Calculated properties

We ran r²SCAN+rVV10 on the reaction N-SiBr3* + NH3 → N-SiBr2(NH2)* + HBr (co-reactant's ligand exchange; following N-H* + SiBr4 → N-SiBr3* + HBr; the grafted Si is bonded to one NH of the surface) on β-Si3N4(0001) (NH2: 6.0/nm², NH: 6.0/nm²) (periodic cell with a 1.50 nm² cross section) and found that its final length of the Si-N bond formed in the reaction is 1.69 Å.
When gaseous GeBr2I2 (name: dibromodiiodogermane) is calculated with binary-encounter-Bethe (BEB) theory on G0W0 levels//ωB97X-D3(BJ) (remark: not checked against measurements), the rate coefficient for ionization by electron impact (Maxwell–Boltzmann distribution, k_BT_e = 2 eV) is 9.1e-16 m³/s, the rate coefficient for ionization by electron impact (Maxwell–Boltzmann distribution, k_BT_e = 3 eV) is 7.1e-15 m³/s, the rate coefficient for ionization by electron impact (Maxwell–Boltzmann distribution, k_BT_e = 5 eV) is 4.3e-14 m³/s and the rate coefficient for ionization by electron impact (Maxwell–Boltzmann distribution, k_BT_e = 10 eV) is 1.9e-13 m³/s.
When nitrogen vacancy near the interface of (0001)-oriented GaN with HfO2 (depth 3.5 Å in GaN, interface 2 = N-polar (000-1) GaN meeting HfO2, 4 Ga nearest neighbours) is calculated with hybrid DFT (HSE06) (remark: one site in one model; this method missed its lab check; includes rebonding), the mass-weighted displacement ΔQ between charge states +3 and +1 is 7.7 amu^½ Å.
When the reaction O-H* + ZrCp(NMe2)3 → O-Zr(C5H5)(NMe2)2* + HNMe2 (first ligand exchange) on hydroxylated wurtzite ZnO(10-10), with 3.0 terminal OH, 3.0 bridging OH and 3.0 H2O per nm² (1.34 nm² cell) is calculated with r²SCAN+rVV10 (remark: this method missed its lab check on barriers; a higher saddle may lie on the way; the saddle covers only a later part of the step; the saddle may be that of another motion), the forward barrier from the beginning of the reaction path is 0.40 eV, the apparent barrier referenced to separated reactants is -1.16 eV and the maximum uphill energy along the full pathway through desorption, from any state to any later one is 0.40 eV.
We ran RPBE on r²SCAN+rVV10 geometries on a shorted capacitor of polar (Pca21) Hf0.5Zr0.5O2 (001) between Pt(110) electrodes (8 cation planes thick, ordered alloy, fcc Pt strained to fit the film, abrupt single-domain model, polarization counted from cubic fluorite) (remark: the same calculation in HSE06 missed its lab check; the electrode is strained by up to 5.7%; an electrode reconstructed) and found that its hole barrier Φ_h at the interface with positive bound polarization charge is 1.13 eV.
We ran r²SCAN+rVV10 on a sulfur adatom on copper (110) (remark: not checked against measurements) and found that its atomic adsorption energy with respect to the isolated atom (negative means binding) is -5.226 eV.
When a surface In atom (bonded to 5 O; 1.5 Å below the adsorbate-free surface's top heavy atom) beside the adsorbed product of the step O-H* + GaEt3 → O-GaEt2* + C2H6 on (111) facet of In2O3 in the bixbyite structure, hydroxylated to 3.4 bridging OH per nm² (surface coverage 0.56 nm⁻²) is calculated with r²SCAN+rVV10 (remark: the product may have lower forms), the shortest In–O bond length is 2.09 Å and the length of the longest indium–oxygen bond is 2.28 Å.
When a Pd interstitial defect (Pd(i)) in SeZn (μ_i = μ_i(pure element) for every species) is calculated with hybrid DFT (HSE06) (remark: a lower state may be missing; a hybrid suits this metal reservoir poorly; not checked against measurements), the E_form (E_F at midgap) is 1.26 eV, the defect charge state q (E_F at midgap) is 0.00 e, the defect formation energy of the +1 charge state for E_F at the valence band edge is 0.43 eV and the defect formation energy of the 0 charge state for E_F at the valence band edge is 1.26 eV.